Relaxed structures from a DFT study of Ge on Sb's site at the Ga core of the 90° Shockley partial in GaSb (F-43m)

They can include metastable forms and reference structures, such as a clean host or a free molecule. Learned potentials proposed many of the starting structures, and made any amorphous part.

The defect in the dipole's cell (Ga288GeSb287, charge +1), relaxed in r2SCAN:
576
Lattice="21.2393 -21.3152 0.0118 23.7565 21.3152 -0.032 0 0 17.3492" pbc="T T T"
Sb 22.117 -18.205 0.012
Ga 24.597 -17.309 0.011
Sb 24.482 -14.652 0.008
Sb 16.968 -14.632 0.009
Ga 19.477 -13.744 0.013
Ga 26.95 -13.721 0.003
Sb 11.883 -11.084 0.018
Sb 19.437 -11.081 0.008
Sb 26.914 -11.079 0
Ga 21.946 -10.204 0.005
Sb 29.423 -7.57 -0.005
Sb 21.976 -7.542 0.004
Ga 24.484 -6.657 0.002
Ga 31.915 -6.71 0.016
Ga 9.319 -6.604 0.001
Ga 16.965 -6.633 0.002
Sb 31.963 -4.058 0.015
Sb 24.603 -3.995 0
Sb 9.269 -3.933 0.003
Ga 4.158 -3.105 0.015
Ga 19.622 -3.113 -0.007
Ga 27.114 -3.101 -0.006
Sb 20 -0.465 -0.004
Ga 1.233 0.451 0.03
Sb 22.856 3.102 -0.005
Sb 38.347 3.063 0.004
Sb 15.523 3.217 0
Ga 17.997 4.047 -0.002
Ga 25.38 4.01 -0.006
Ga 40.842 4.022 -0.011
Sb 33.099 6.61 0.022
Sb 18.071 6.682 0.005
Sb 25.505 6.669 -0.003
Ga 35.628 7.536 -0.007
Ga 20.555 7.561 -0.004
Ga 28.027 7.551 0
Sb 13.123 10.173 -0.015
Sb 20.579 10.209 0.002
Sb 28.071 10.217 -0.002
Ga 15.609 11.036 0.025
Ga 23.066 11.108 -0.008
Ga 30.589 11.107 0.009
Sb 23.028 13.766 -0.01
Sb 30.569 13.779 -0.006
Ga 18.055 14.568 -0.015
Ga 25.522 14.657 -0.013
Sb 25.413 17.318 -0.019
Ga 20.404 18.18 -0.017
Sb 3.776 -0.446 0.092
Ga 8.61 0.425 0.07
Ga 33.073 3.915 0.068
Sb 15.583 13.675 0.066
Ga 34.462 -3.265 0.187
Ga 14.953 0.65 0.307
Sb 34.983 -0.684 0.696
Ga 12.658 0.636 1.321
Sb 37.624 -0.661 1.918
Sb 13.225 -3.856 1.974
Sb 11.874 3.132 2.024
Sb 30.624 -11.108 2.147
Ga 13.19 -6.543 2.088
Ga 15.847 -3.066 2.134
Sb 31.101 -0.502 2.118
Sb 23.723 -0.446 2.146
Ga 26.274 0.458 2.089
Ga 42.513 0.473 2.137
Sb 26.637 3.106 2.15
Ga 7.034 4.05 2.119
Ga 14.289 4.125 2.131
Ga 9.417 7.577 2.103
Ga 24.125 18.193 2.147
Sb 18.383 -18.191 2.177
Ga 20.875 -17.291 2.181
Sb 20.745 -14.638 2.177
Sb 28.185 -14.626 2.153
Ga 15.652 -13.783 2.177
Ga 23.239 -13.755 2.173
Sb 15.644 -11.093 2.164
Sb 23.194 -11.098 2.17
Ga 33.125 -10.296 2.161
Ga 18.169 -10.201 2.179
Ga 25.684 -10.205 2.172
Ga 10.626 -10.15 2.19
Sb 33.111 -7.668 2.165
Sb 25.709 -7.552 2.169
Sb 10.644 -7.453 2.171
Sb 18.205 -7.528 2.181
Ga 20.731 -6.656 2.175
Ga 28.204 -6.678 2.162
Sb 5.473 -3.964 2.188
Sb 20.851 -3.991 2.175
Sb 28.298 -4.021 2.162
Ga 38.002 -3.277 2.167
Ga 30.792 -3.161 2.187
Ga 23.379 -3.097 2.164
Ga 7.994 -3.029 2.208
Sb 16.4 -0.44 2.236
Ga 18.89 0.441 2.196
Ga 5.086 0.455 2.245
Sb 4.594 3.1 2.169
Sb 19.151 3.098 2.17
Ga 36.932 3.865 2.166
Ga 21.646 3.997 2.166
Ga 29.207 3.969 2.158
Sb 29.299 6.645 2.161
Sb 36.882 6.575 2.154
Sb 14.35 6.741 2.17
Sb 21.768 6.655 2.166
Ga 16.847 7.547 2.174
Ga 31.842 7.511 2.203
Ga 24.266 7.561 2.165
Sb 16.854 10.183 2.189
Sb 24.31 10.223 2.165
Sb 31.873 10.207 2.176
Ga 19.332 11.079 2.17
Ga 26.816 11.118 2.163
Sb 19.291 13.729 2.169
Sb 26.794 13.783 2.159
Ga 21.767 14.633 2.16
Ga 29.306 14.684 2.163
Sb 21.653 17.289 2.15
Sb 23.776 20.853 2.155
Ga 35.587 -6.822 2.274
Sb 34.287 3.01 2.29
Sb 35.557 -4.19 2.375
Sb 7.676 -0.364 2.404
Ga 33.546 0.443 2.612
Sb 12.673 -0.384 3.865
Ga 12.086 -2.989 4.208
Sb 41.226 -0.465 4.244
Ga 29.869 0.445 4.239
Ga 38.651 0.454 4.199
Ga 10.677 4.09 4.222
Sb 22.124 -18.202 4.349
Ga 24.602 -17.305 4.349
Sb 24.475 -14.655 4.343
Sb 16.965 -14.644 4.341
Ga 19.476 -13.757 4.343
Ga 26.955 -13.771 4.337
Sb 19.441 -11.095 4.34
Sb 26.901 -11.124 4.336
Ga 29.385 -10.261 4.322
Ga 14.394 -10.153 4.329
Ga 21.948 -10.214 4.339
Sb 21.983 -7.553 4.336
Sb 29.377 -7.627 4.329
Sb 14.411 -7.462 4.302
Ga 31.878 -6.857 4.333
Ga 24.484 -6.658 4.335
Sb 31.877 -4.239 4.331
Sb 24.601 -4 4.328
Ga 4.13 -3.119 4.345
Ga 19.615 -3.089 4.347
Ga 27.106 -3.111 4.326
Sb 3.76 -0.459 4.349
Sb 27.38 -0.455 4.299
Ga 1.25 0.46 4.327
Sb 15.444 3.097 4.279
Sb 22.87 3.104 4.331
Sb 38.316 3.098 4.319
Sb 8.202 3.218 4.322
Ga 17.929 3.979 4.332
Ga 25.396 4.006 4.321
Ga 40.839 4.01 4.306
Sb 18.04 6.634 4.342
Sb 10.654 6.723 4.258
Sb 25.519 6.671 4.327
Ga 20.53 7.529 4.333
Ga 35.628 7.515 4.334
Ga 13.129 7.586 4.337
Ga 28.042 7.564 4.325
Sb 13.117 10.211 4.341
Sb 20.565 10.183 4.333
Sb 28.093 10.238 4.327
Ga 23.052 11.092 4.333
Ga 30.616 11.147 4.335
Sb 23.016 13.75 4.329
Sb 30.627 13.837 4.326
Ga 18.054 14.59 4.347
Ga 25.51 14.642 4.325
Sb 25.394 17.301 4.316
Ga 20.41 18.198 4.314
Sb 11.882 -11.1 4.352
Ga 16.956 -6.608 4.351
Ga 9.398 -6.501 4.35
Sb 39.217 -4.076 4.361
Sb 17.046 -3.934 4.358
Sb 9.42 -3.789 4.354
Sb 19.984 -0.44 4.417
Ga 15.156 0.424 4.388
Ga 22.533 0.452 4.354
Sb 30.435 3.062 4.355
Sb 33.092 6.598 4.404
Ga 15.619 11.023 4.366
Sb 15.602 13.652 4.405
Ga 34.287 -3.293 4.542
Ga 33.055 3.901 4.464
Ga 8.785 0.65 4.674
Sb 33.797 -0.699 5.067
Ga 11.071 0.635 5.687
Sb 31.146 -0.675 6.259
Sb 37.664 -0.507 6.431
Ga 42.491 0.458 6.417
Sb 11.826 3.126 6.374
Ga 9.426 7.564 6.446
Sb 18.356 -18.202 6.513
Ga 20.855 -17.306 6.516
Sb 20.733 -14.649 6.517
Sb 28.183 -14.616 6.522
Ga 23.229 -13.767 6.514
Ga 15.701 -13.738 6.511
Sb 15.671 -11.068 6.495
Sb 23.183 -11.11 6.511
Sb 30.628 -11.112 6.489
Ga 33.116 -10.263 6.521
Ga 10.627 -10.164 6.522
Ga 18.191 -10.194 6.508
Ga 25.673 -10.222 6.502
Sb 25.691 -7.571 6.505
Sb 33.107 -7.634 6.529
Sb 10.637 -7.468 6.521
Sb 18.226 -7.53 6.503
Ga 20.749 -6.657 6.505
Ga 28.185 -6.717 6.501
Ga 13.173 -6.552 6.492
Sb 28.246 -4.071 6.503
Sb 5.437 -3.999 6.509
Sb 20.875 -3.997 6.501
Sb 13.217 -3.859 6.479
Ga 30.736 -3.277 6.479
Ga 37.961 -3.173 6.508
Ga 7.939 -3.054 6.505
Ga 23.4 -3.102 6.502
Sb 23.747 -0.452 6.512
Ga 26.255 0.477 6.491
Sb 4.592 3.115 6.509
Sb 19.128 3.088 6.507
Sb 26.618 3.12 6.501
Ga 14.31 3.994 6.465
Ga 21.638 3.984 6.497
Ga 29.169 4.006 6.494
Ga 37.037 3.992 6.526
Ga 7.044 4.063 6.519
Sb 14.332 6.646 6.486
Sb 21.762 6.647 6.501
Sb 29.283 6.671 6.504
Sb 36.948 6.661 6.502
Ga 16.819 7.517 6.511
Ga 24.265 7.546 6.496
Ga 31.819 7.548 6.54
Sb 16.845 10.16 6.532
Sb 24.306 10.208 6.499
Sb 31.863 10.23 6.514
Ga 19.329 11.053 6.503
Ga 26.812 11.098 6.497
Sb 19.301 13.701 6.499
Sb 26.782 13.762 6.492
Ga 21.766 14.641 6.495
Ga 29.291 14.653 6.49
Sb 21.659 17.301 6.486
Ga 24.135 18.205 6.485
Sb 23.8 20.869 6.462
Ga 35.594 -6.81 6.579
Sb 35.565 -4.178 6.648
Ga 15.811 -3.017 6.552
Sb 7.34 -0.437 6.61
Ga 18.674 0.445 6.579
Ga 4.86 0.454 6.554
Sb 34.518 3.061 6.634
Sb 16.073 -0.355 6.733
Ga 35.236 0.488 6.944
Sb 11.069 -0.415 8.206
Ga 30.133 0.449 8.542
Sb 14.442 -7.507 8.643
Ga 11.732 -3.012 8.569
Sb 27.547 -0.459 8.593
Sb 41.385 -0.468 8.624
Ga 38.901 0.435 8.552
Sb 30.472 3.092 8.635
Ga 10.692 4.07 8.562
Sb 10.646 6.702 8.614
Sb 22.117 -18.205 8.687
Ga 24.596 -17.309 8.687
Sb 24.482 -14.652 8.683
Sb 16.967 -14.633 8.687
Ga 19.478 -13.746 8.688
Ga 26.95 -13.72 8.677
Sb 11.881 -11.089 8.697
Sb 19.438 -11.084 8.685
Sb 26.914 -11.078 8.675
Ga 14.404 -10.185 8.669
Ga 21.947 -10.204 8.681
Ga 29.408 -10.217 8.657
Sb 29.423 -7.57 8.67
Sb 21.978 -7.543 8.682
Ga 24.486 -6.657 8.677
Ga 31.915 -6.71 8.69
Ga 9.317 -6.62 8.696
Ga 16.98 -6.644 8.676
Sb 31.962 -4.058 8.69
Sb 39.207 -4.105 8.653
Sb 9.223 -3.951 8.695
Sb 17.1 -3.981 8.673
Sb 24.603 -3.994 8.679
Ga 4.159 -3.104 8.694
Ga 19.649 -3.111 8.676
Ga 27.114 -3.101 8.67
Sb 20.006 -0.462 8.676
Ga 1.23 0.451 8.705
Ga 22.518 0.455 8.657
Sb 8.265 3.106 8.659
Sb 22.858 3.103 8.67
Sb 38.346 3.063 8.68
Sb 15.521 3.221 8.676
Ga 33.073 3.913 8.743
Ga 17.998 4.049 8.675
Ga 25.381 4.011 8.669
Ga 40.842 4.022 8.665
Sb 33.098 6.607 8.697
Sb 18.071 6.683 8.68
Sb 25.505 6.669 8.672
Ga 13.133 7.542 8.651
Ga 28.026 7.55 8.676
Ga 35.627 7.531 8.669
Ga 20.555 7.561 8.671
Sb 13.123 10.173 8.659
Sb 20.579 10.21 8.676
Sb 28.069 10.215 8.673
Ga 15.609 11.036 8.699
Ga 23.066 11.108 8.667
Ga 30.587 11.102 8.687
Sb 15.583 13.675 8.74
Sb 23.028 13.766 8.664
Sb 30.564 13.774 8.671
Ga 18.055 14.568 8.659
Ga 25.522 14.657 8.662
Sb 25.414 17.317 8.656
Ga 20.404 18.18 8.656
Sb 3.773 -0.447 8.769
Ga 8.599 0.427 8.752
Ga 34.462 -3.265 8.862
Ga 14.952 0.657 9.009
Sb 34.983 -0.684 9.371
Ga 12.664 0.637 10.029
Sb 37.624 -0.661 10.592
Sb 13.222 -3.849 10.713
Sb 11.877 3.134 10.706
Sb 28.184 -14.624 10.828
Ga 23.239 -13.754 10.848
Sb 23.195 -11.098 10.845
Sb 30.625 -11.108 10.822
Ga 33.125 -10.296 10.835
Ga 25.684 -10.204 10.847
Sb 33.111 -7.668 10.839
Sb 25.709 -7.552 10.845
Ga 28.204 -6.678 10.836
Ga 13.186 -6.541 10.783
Sb 28.298 -4.02 10.838
Ga 38.002 -3.277 10.841
Ga 15.851 -3.061 10.829
Ga 23.379 -3.097 10.845
Sb 31.101 -0.501 10.793
Sb 23.723 -0.446 10.824
Ga 26.274 0.459 10.765
Ga 42.512 0.473 10.813
Sb 4.594 3.1 10.845
Sb 19.153 3.099 10.846
Sb 26.637 3.106 10.825
Ga 36.932 3.865 10.841
Ga 21.647 3.998 10.842
Ga 29.207 3.969 10.834
Ga 7.033 4.052 10.797
Ga 14.291 4.127 10.811
Sb 29.298 6.645 10.836
Sb 36.882 6.575 10.832
Sb 14.351 6.743 10.846
Sb 21.768 6.655 10.841
Ga 16.848 7.548 10.85
Ga 9.417 7.577 10.778
Ga 24.266 7.561 10.84
Sb 24.309 10.222 10.839
Ga 19.333 11.08 10.845
Ga 26.815 11.117 10.839
Sb 19.291 13.729 10.843
Sb 26.793 13.782 10.834
Ga 21.767 14.633 10.834
Ga 29.304 14.683 10.844
Sb 21.653 17.289 10.824
Ga 24.125 18.193 10.822
Sb 23.776 20.853 10.831
Sb 18.383 -18.191 10.853
Ga 20.875 -17.291 10.856
Sb 20.745 -14.638 10.852
Ga 15.652 -13.783 10.856
Sb 15.644 -11.093 10.852
Ga 10.626 -10.15 10.87
Ga 18.169 -10.201 10.855
Sb 10.642 -7.454 10.863
Sb 18.205 -7.528 10.865
Ga 35.587 -6.822 10.948
Ga 20.731 -6.656 10.852
Sb 5.468 -3.965 10.871
Sb 20.85 -3.991 10.866
Ga 30.793 -3.161 10.862
Ga 7.988 -3.035 10.922
Sb 16.404 -0.436 10.925
Ga 18.894 0.442 10.877
Ga 5.085 0.455 10.921
Ga 31.842 7.511 10.879
Sb 16.854 10.184 10.863
Sb 31.872 10.206 10.854
Sb 35.558 -4.19 11.049
Sb 34.287 3.01 10.965
Sb 7.672 -0.368 11.085
Ga 33.546 0.444 11.287
Sb 12.68 -0.417 12.555
Sb 41.225 -0.465 12.918
Ga 29.869 0.446 12.914
Ga 38.65 0.453 12.874
Ga 10.677 4.09 12.903
Sb 10.653 6.724 12.934
Sb 22.123 -18.202 13.024
Ga 24.602 -17.304 13.024
Sb 24.475 -14.654 13.017
Sb 16.965 -14.645 13.018
Ga 19.476 -13.755 13.018
Ga 26.955 -13.77 13.012
Sb 11.884 -11.094 13.032
Sb 19.44 -11.093 13.017
Sb 26.901 -11.123 13.01
Ga 29.385 -10.26 12.996
Ga 21.947 -10.213 13.014
Ga 14.389 -10.128 13.009
Sb 21.981 -7.552 13.014
Sb 29.377 -7.626 13.004
Sb 14.394 -7.435 13.009
Ga 31.878 -6.857 13.008
Ga 24.483 -6.658 13.011
Ga 16.94 -6.596 13.023
Ga 9.395 -6.488 13.046
Sb 31.878 -4.238 13.005
Sb 39.216 -4.076 13.036
Sb 24.602 -4 13.007
Sb 9.455 -3.781 13.042
Ga 4.126 -3.12 13.026
Ga 19.586 -3.091 13.029
Ga 27.107 -3.11 13.002
Ga 12.186 -3.046 13.043
Sb 3.759 -0.459 13.026
Sb 27.38 -0.455 12.975
Ga 1.25 0.46 13.002
Ga 22.528 0.45 13.031
Sb 15.448 3.097 12.956
Sb 22.869 3.102 13.007
Sb 30.435 3.063 13.03
Sb 38.316 3.098 12.994
Sb 8.203 3.216 12.997
Ga 17.931 3.979 13.01
Ga 25.394 4.005 12.996
Ga 40.839 4.01 12.981
Sb 18.042 6.635 13.017
Sb 25.519 6.671 13.001
Ga 20.53 7.529 13.008
Ga 35.628 7.52 13.01
Ga 13.129 7.586 13.012
Ga 28.041 7.564 13
Sb 13.117 10.212 13.015
Sb 20.565 10.183 13.008
Sb 28.093 10.238 13.002
Ga 15.62 11.023 13.041
Ga 23.052 11.092 13.008
Ga 30.615 11.149 13.012
Sb 23.016 13.75 13.004
Sb 30.629 13.837 13.003
Ga 18.055 14.59 13.021
Ga 25.509 14.642 13
Sb 25.391 17.3 12.992
Ga 20.41 18.197 12.988
Sb 17.01 -3.924 13.07
Sb 19.979 -0.443 13.098
Ga 15.145 0.426 13.076
Ga 33.055 3.903 13.139
Sb 33.093 6.6 13.08
Sb 15.602 13.652 13.08
Ga 34.288 -3.293 13.216
Ga 8.794 0.647 13.348
Sb 33.798 -0.699 13.741
Ga 11.081 0.624 14.37
Sb 31.146 -0.675 14.934
Sb 11.832 3.122 15.048
Ge 13.216 -3.861 15.15
Sb 37.664 -0.507 15.106
Ga 42.491 0.457 15.092
Ga 14.313 3.996 15.14
Ga 9.426 7.566 15.121
Sb 23.8 20.869 15.137
Sb 18.356 -18.203 15.187
Ga 20.855 -17.305 15.191
Sb 20.732 -14.648 15.192
Sb 28.182 -14.616 15.197
Ga 23.229 -13.767 15.189
Ga 15.7 -13.732 15.185
Sb 15.668 -11.061 15.169
Sb 23.183 -11.109 15.186
Sb 30.628 -11.11 15.163
Ga 33.117 -10.262 15.196
Ga 18.188 -10.185 15.182
Ga 25.673 -10.222 15.177
Ga 10.632 -10.137 15.197
Sb 25.691 -7.572 15.18
Sb 33.107 -7.634 15.204
Sb 18.216 -7.522 15.177
Sb 10.672 -7.441 15.197
Ga 20.74 -6.655 15.179
Ga 28.185 -6.717 15.175
Ga 13.172 -6.364 15.167
Sb 28.248 -4.072 15.178
Sb 5.439 -3.997 15.185
Sb 20.866 -3.996 15.175
Ga 30.738 -3.277 15.154
Ga 37.961 -3.174 15.183
Ga 7.949 -3.067 15.174
Ga 15.615 -3.073 15.231
Ga 23.393 -3.102 15.177
Sb 23.746 -0.453 15.187
Ga 4.867 0.455 15.226
Ga 26.254 0.477 15.166
Sb 4.593 3.115 15.182
Sb 19.124 3.077 15.182
Sb 26.619 3.121 15.175
Ga 21.633 3.98 15.171
Ga 29.169 4.008 15.169
Ga 37.037 3.994 15.201
Ga 7.046 4.064 15.192
Sb 14.333 6.647 15.161
Sb 21.761 6.644 15.176
Sb 29.286 6.673 15.178
Sb 36.948 6.663 15.177
Ga 16.821 7.517 15.185
Ga 24.263 7.545 15.17
Ga 31.822 7.556 15.215
Sb 16.845 10.161 15.207
Sb 24.306 10.207 15.173
Sb 31.87 10.239 15.189
Ga 19.329 11.053 15.177
Ga 26.812 11.098 15.171
Sb 19.301 13.701 15.174
Sb 26.782 13.762 15.167
Ga 21.767 14.64 15.17
Ga 29.29 14.655 15.165
Sb 21.657 17.301 15.161
Ga 24.133 18.205 15.161
Ga 35.595 -6.81 15.254
Sb 35.565 -4.178 15.323
Sb 7.344 -0.445 15.282
Ga 18.648 0.432 15.255
Sb 34.518 3.062 15.309
Sb 16.057 -0.403 15.404
Ga 35.237 0.488 15.619
Sb 11.066 -0.453 16.868
Ga 11.825 -3.074 17.063
Ga 30.134 0.45 17.216
Ga 38.901 0.435 17.226
Ga 10.695 4.072 17.23
Ga 14.401 -10.162 17.336
Ga 29.408 -10.216 17.332
Sb 14.427 -7.484 17.281
Sb 39.207 -4.105 17.328
Sb 17.069 -3.971 17.311
Sb 27.547 -0.459 17.267
Sb 41.384 -0.468 17.299
Ga 22.513 0.454 17.33
Sb 8.268 3.104 17.33
Sb 30.473 3.093 17.309
Sb 10.645 6.703 17.287
Ga 13.133 7.543 17.325
